Computed values

Calculations on tetragonal Pt₂CoCr in P4/mmm with LDA (remark: doubtful) yield a density of states within about 0.2 eV of the Fermi level of 1.162 states/eV per atom, a mean Fermi velocity of 2.748 10⁵ m/s, a spin polarisation near the Fermi level of 88.78 % and a largest spin moment on one atom of 2.445 μB.

Calculations on TiNbCN in Pmma with LDA yield a density of states within about 0.2 eV of the Fermi level of 0.352 states/eV per atom.

With AM05, we obtain for orthorhombic YMg₅ in Cmmm (+2.4% shear, axes [001] and [100]) a density of states within about 0.2 eV of the Fermi level of 0.605 states/eV per atom.

Calculations on monoclinic Ta₄CN in C2/m with PBEsol yield a density of states within about 0.2 eV of the Fermi level of 0.373 states/eV per atom, a shear modulus (Hill average) of 143.9 GPa, a Young's modulus (Hill average) of 368.7 GPa, a Drude plasma energy (mean over directions) of 5.347 eV, a resistivity times mean free path, ρλ (mean over directions) of 11.53 10⁻¹⁶ Ω m² and a Poisson's ratio (Hill average) of 0.281.

With r²SCAN, we obtain for LaTaNbCu2 in I-4m2 (on the lattice of LaTaNbIr2) a density of states within about 0.2 eV of the Fermi level of 1.287 states/eV per atom.

With HSE06, we obtain for PbTe3 in P4/mmm (remark: doubtful) a density of states within about 0.2 eV of the Fermi level of 0.320 states/eV per atom and a mean Fermi velocity of 12.59 10⁵ m/s.

Calculations on W2Co3Al in Cmmm (-3.6% biaxial strain in the (001) plane) with r2SCAN+SOC yield a density of states within about 0.2 eV of the Fermi level of 0.895 states/eV per atom, an energy relative to the unstrained cell of 47.01 meV/atom and a mean in-plane stress, positive in tension of -15.22 GPa.

With r²SCAN, we obtain for LuO3 in Cmcm a density of states within about 0.2 eV of the Fermi level of 1.060 states/eV per atom.